Calculated properties

the reaction NBN* → BN* + N* on Mo(321) was studied in harmonic transition-state theory on optB88-vdW//rev-vdW-DF2 (remark: the same calculation in rev-vdW-DF2 missed its lab check on barriers), where its log10 of the forward rate constant in s⁻¹ (200 °C) equals 2.6, its log10 of the forward rate constant in s⁻¹ (300 °C) equals 4.4, its log10 of the forward rate constant in s⁻¹ (400 °C) equals 5.6 and its log10 of the backward rate constant in s⁻¹ (300 °C, per site at unit coverages) equals 3.6.

Within PBEsol ΔSCF on r2SCAN+rVV10 geometries, a surface Ru atom (bonded to H and 9 Ru; 1.2 Å below the adsorbate-free surface's top heavy atom) beside the adsorbed product of the step N2H4 → NHNH2* + H* (N2H4 dissociates at a bond to H) on Ru(0001) with a quarter monolayer of atomic oxygen adsorbed at hcp hollows in a (2×2) arrangement (coverage = 0.99/nm2) (remark: the product may have lower forms) is found to have a core-level Ru 3d5/2 binding energy (from the Fermi level, calibrated to one measured line) of 279.55 eV and a core-level Ru 3d5/2 binding-energy shift (relative to the substrate's own line) of -0.44 eV.

A free-standing 4.99 nm thick (110) film of CoAl (Pm-3m) (25 atomic layers, 300 K, current along [1-10]) was studied in r2SCAN on rescaled PBEsol geometries (remark: not checked against measurements), where its ballistic conductance per width (Fermi level shifted by -0.2 eV) equals 19.6 G₀/nm, its ballistic conductance per width (Fermi level shifted by -0.1 eV) equals 20.8 G₀/nm, its ballistic conductance per width (Fermi level shifted by +0.1 eV) equals 24.5 G₀/nm and its ballistic conductance per width (Fermi level shifted by +0.2 eV) equals 32.0 G₀/nm.

an unsupported 8-cation-layer HfO2 (001) slab cleaved from the tetragonal P42/nmc phase (indexed with a = 3.6 Å, b = 3.6 Å, c = 5.2 Å, 2 × (O → 2 F) per 25 Å² surface cell on each side) was studied in r2SCAN+rVV10 (remark: not checked against measurements; the film left that phase as it relaxed, and what it became depends on the search), where its mean bond length of F bound to 2 cations (at the surface) equals 2.12 Å and its mean Bader charge of F bound to 2 cations (at the surface) equals -0.73 e.

wurtzite AlN with Er on 16.7% of the cation sites (stress-free, one quasi-random Al40Er8N48 cell, single domain) was studied in hybrid DFT (HSE06) (remark: not checked against measurements), where its elastic constant C11 equals 323 GPa, its elastic constant C12 equals 139 GPa, its elastic constant C13 equals 120 GPa, its elastic constant C33 equals 289 GPa and its elastic constant C44 equals 99 GPa.

Within r2SCAN+rVV10, Pca2₁ ZrO2 with 12.5% Ga on cation sites and 6.25% F on anion sites (no applied stress, random alloy modelled by one Zr28Ga4O60F4 SQS, single-domain, axis convention: 1 the longest axis, 3 parallel to P on the fluorite-referenced branch) (remark: not checked against measurements) is found to have a piezoelectric constant e31 of -2.12 C/m², a piezoelectric constant e32 of -2.30 C/m², a piezoelectric constant e15 of -0.17 C/m² and a piezoelectric constant e24 of 0.85 C/m².

Within detailed balance with unit sticking on RPBE//rev-vdW-DF2, HF on Rh(211) (remark: the same calculation in rev-vdW-DF2 missed its lab check on binding energies) is found to have a log10 of the desorption rate constant in s⁻¹ (200 °C) of 13.4, a log10 of the desorption rate constant in s⁻¹ (300 °C) of 13.5 and a log10 of the desorption rate constant in s⁻¹ (400 °C) of 13.5.

Within rev-vdW-DF2, an ordered monolayer of the phosphonic acid C10H6F17O3P (R-PO(OH)2 → RPO3* + H2, R = 1H,1H,2H,2H-perfluorodecyl) on clean copper (111) surface (Γ = 3.64 molecules nm⁻², 2/cell) (remark: not checked against measurements) is found to have a reaction energy per molecule (from the uncoated surface and the gas, negative if favourable) of -1.26 eV, a reaction energy per area (from the uncoated surface and the gas, negative if favourable) of -4.6 eV/nm² and a work function of the uncoated surface of 5.05 eV.